{"compound": "ZrH₂O", "space_group": "P6₃/mmc", "method": "vdW-DF3-opt2", "crystal density [g/cc]": 5.15, "E_hull (compound itself excluded from the hull) [meV atom⁻¹]": 164, "total density of states (TDOS) at E_F [per eV per atom]": 0.04}
{"compound": "BeSn₄O₂(BO₃)₂", "space_group": "P4̄", "method": "r²SCAN", "crystal density [g/cc]": 4.47, "E_hull (compound itself excluded from the hull) [meV atom⁻¹]": 143, "cohesive energy per atom [eV/atom]": 5.33}
{"compound": "Mg₃Ag₂Sn₃", "space_group": "Imm2", "method": "r²SCAN", "crystal density [g/cc]": 5.63, "E_hull (compound itself excluded from the hull) [meV atom⁻¹]": 97, "cohesive energy per atom [eV/atom]": 2.65, "total density of states (TDOS) at E_F [per eV per atom]": 0.41}
{"compound": "BaGaGeH", "space_group": "P3m1", "method": "r2SCAN+rVV10", "crystal density [g/cc]": 5.57, "E_hull (compound itself excluded from the hull) [meV atom⁻¹]": -38, "cohesive energy per atom [eV/atom]": 3.55}
{"compound": "RbTaOCl4", "space_group": "P4", "method": "PBEsol", "crystal density [g/cc]": 3.80}
{"compound": "SrGa₂H₂", "space_group": "P3̄m1", "method": "r²SCAN", "crystal density [g/cc]": 4.86, "E_hull (compound itself excluded from the hull) [meV atom⁻¹]": -77, "cohesive energy per atom [eV/atom]": 2.94, "total density of states (TDOS) at E_F [per eV per atom]": 0.03}
{"compound": "K₂CaH₄", "space_group": "I4/mmm", "method": "r2SCAN+rVV10", "crystal density [g/cc]": 1.51, "E_hull (compound itself excluded from the hull) [meV atom⁻¹]": 35, "cohesive energy per atom [eV/atom]": 2.36}
{"compound": "MoSi2-type Ti₂Pd", "space_group": "I4/mmm", "method": "r²SCAN", "crystal density [g/cc]": 7.03, "E_hull (compound itself excluded from the hull) [meV atom⁻¹]": -42, "cohesive energy per atom [eV/atom]": 4.94, "total density of states (TDOS) at E_F [per eV per atom]": 0.58}
{"compound": "NaLi₂BN₂", "space_group": "I4/mmm", "method": "PBEsol", "crystal density [g/cc]": 2.02}
{"compound": "W₃Pt", "space_group": "P2₁/m", "method": "r²SCAN", "crystal density [g/cc]": 19.85, "E_hull (compound itself excluded from the hull) [meV atom⁻¹]": 30, "cohesive energy per atom [eV/atom]": 7.50, "total density of states (TDOS) at E_F [per eV per atom]": 0.48}
{"compound": "moncheite (platinum ditelluride)", "observed": "density 10.16 g/cm³ (moncheite)", "method": "vdW-DF-cx", "crystal density [g/cc]": 10.18, "E_hull (compound itself excluded from the hull) [meV atom⁻¹]": -74, "total density of states (TDOS) at E_F [per eV per atom]": 0.46}
{"compound": "CsCl-type LaCd", "space_group": "Pm-3m", "method": "PBEsol", "crystal density [g/cc]": 7.24, "total density of states (TDOS) at E_F [per eV per atom]": 1.34}
{"compound": "ThIr₂B₂C", "space_group": "I4/mmm", "method": "r²SCAN", "crystal density [g/cc]": 13.89, "E_hull (compound itself excluded from the hull) [meV atom⁻¹]": -64, "cohesive energy per atom [eV/atom]": 7.44, "total density of states (TDOS) at E_F [per eV per atom]": 0.20}
{"compound": "RuAl₂", "space_group": "Fddd", "observed": "density 6.206 g/cm³ (X-ray)", "method": "r²SCAN", "crystal density [g/cc]": 6.24, "E_hull (compound itself excluded from the hull) [meV atom⁻¹]": -82, "cohesive energy per atom [eV/atom]": 5.26}
{"compound": "ScRh₃B₂", "space_group": "P6₂22", "system": "ISPIN = 1", "method": "r²SCAN", "crystal density [g/cc]": 8.41, "cohesive energy per atom [eV/atom]": 6.16, "total density of states (TDOS) at E_F [per eV per atom]": 0.464}
{"compound": "Y₂Se₃Br", "space_group": "Immm", "method": "rev-vdW-DF2", "crystal density [g/cc]": 4.91}
{"compound": "TlAuSe", "space_group": "P4/nmm", "method": "r2SCAN+rVV10", "crystal density [g/cc]": 10.96, "E_hull (compound itself excluded from the hull) [meV atom⁻¹]": 187, "cohesive energy per atom [eV/atom]": 3.06}
{"compound": "B1 yttrium monoselenide", "method": "PBEsol", "crystal density [g/cc]": 6.05, "total density of states (TDOS) at E_F [per eV per atom]": 0.50}
{"compound": "Na₃PtH₃Cl", "space_group": "Pmmm", "method": "r²SCAN", "crystal density [g/cc]": 4.15, "E_hull (compound itself excluded from the hull) [meV atom⁻¹]": 36, "cohesive energy per atom [eV/atom]": 2.95, "total density of states (TDOS) at E_F [per eV per atom]": 0.07}
{"compound": "NaSrSCl", "space_group": "P4/mmm", "method": "optB86b-vdW", "crystal density [g/cc]": 2.92, "E_hull (compound itself excluded from the hull) [meV atom⁻¹]": 58}
{"compound": "Sr₂In₅Al", "space_group": "P4/mmm", "method": "r²SCAN", "crystal density [g/cc]": 5.93, "E_hull (compound itself excluded from the hull) [meV atom⁻¹]": 173, "cohesive energy per atom [eV/atom]": 2.70, "total density of states (TDOS) at E_F [per eV per atom]": 0.41}
{"compound": "NaBaGaH6", "space_group": "F-43m", "method": "r²SCAN", "crystal density [g/cc]": 3.47, "cohesive energy per atom [eV/atom]": 2.49}
{"compound": "KBr₂Cl", "space_group": "P2₁/m", "method": "r²SCAN", "crystal density [g/cc]": 2.71, "E_hull (compound itself excluded from the hull) [meV atom⁻¹]": 5, "cohesive energy per atom [eV/atom]": 2.32}
{"compound": "RaHBr", "space_group": "P4/nmm", "method": "r²SCAN", "crystal density [g/cc]": 6.10, "E_hull (compound itself excluded from the hull) [meV atom⁻¹]": -48, "cohesive energy per atom [eV/atom]": 3.31}